Al on Ti's site next to Ga on Ti's site in rutile TiO2 (P42/mnm) (charge -1, spin 1/2, about C1 symmetry, nucleus: O with 1 Al at 1.96 Å, 1 Ga at 2.06 Å and 1 Ti at 2.19 Å, with the most spin) was studied in DD-PBE0 on HSE06 geometries (remark: this charge is never the stable one), where its isotropic ¹⁷O hyperfine coupling a equals -42.9 MHz, its axial ¹⁷O hyperfine coupling b (A∥ = a + 2b) equals -123 MHz, its quadrupole coupling eQVzz/h of ¹⁷O equals -12.7 MHz and its net spin on the atom (in its Voronoi cell) equals 0.823 electrons. Within DD-r2SCAN, a defect pair of Cl substituting for C and vanadium substituting for Si in 4H-silicon carbide (on the quasi-cubic site of C and the quasi-cubic site of Si, net spin 3 μB at charge +1 and 2 μB at charge 0) (remark: the spin is unsure; from an extrapolated curve; such barriers missed their lab check, and real ones can be far lower) is found to have a classical capture barrier from the configuration-coordinate curves (electron capture at charge +1) of 0.12 eV and a classical capture barrier from the configuration-coordinate curves (hole capture at charge 0) of 2.46 eV. the reactant complex of the gas-phase protolysis Pt(CH3)2Cp(OH) + H2O → Pt(CH3)Cp(OH)2 + CH4 (singlet) was studied in ωB97X-D3(BJ), where its H-C distance (bond that the reaction forms) equals 4.16 Å and its H-C Mayer bond order (bond that the reaction forms) equals 0.00. Ti on Ga's site next to Zn on Ga's site in beta-Ga2O3 (C2/m) (charge +1, spin 1/2, on the Ga site with 4 O at a mean 1.84 Å and the Ga site with 6 O at a mean 2.00 Å, about C1 symmetry, nucleus: Ti with 6 O at 1.81 to 2.14 Å, part of the defect, 4.65 Å from the atom with the most spin) was studied in PBEsol on HSE06 geometries (remark: not checked against measurements), where its quadrupole coupling eQVzz/h of ⁴⁷Ti equals 28.7 MHz. Si on Al's site in Ta2AlC (P63/mmc) was studied in r²SCAN (remark: not checked against measurements), where its solution energy (against bulk Si and bulk Al) equals 0.36 eV. Within optB88-vdW//rev-vdW-DF2, CpM(cyclo[CCH2CH2CHCHCH2CH2CH]) with M = Ir on Ir(100) (remark: the same calculation in rev-vdW-DF2 missed its lab check; an adsorbate's ring lies on the surface, and has nearly left its metal) is found to have a formation energy (against Ir(s), CH4(g) and H2(g)) of 10.02 eV. Cu6Sn5 (C2/c) (η′-phase structure, axes b < c < a, β = 98°, in shear on (110) along [1-10], other stresses relaxed) was studied in r²SCAN, where its strain energy (at 19.2% shear strain) equals 73.7 meV/atom and its strain energy (at 21% shear strain) equals 83.5 meV/atom. substitutional Sc at a site 4.5 Å below the Pd(111) surface was studied in rev-vdW-DF2, where its height of Sc above the clean surface's top atoms equals -4.47 Å, its displacement of Sc from the lattice site equals 0.03 Å, its distance from Sc to the nearest Pd equals 2.75 Å, its Bader charge of Sc equals 1.54 e and its largest displacement of a host atom equals 0.05 Å.